First-principles data

According to r²SCAN, ordered Ta0.5Nb0.5P in Cc (remark: doubtful: it includes the strain energy of another functional's geometry) has an energy relative to the Pc order of 0.127 meV/atom.
At the PBEsol level, CsBaI3 in Pnma (uniaxial strain ε = -2.25% along [001]) shows a mean electron effective mass of 0.89 electron masses.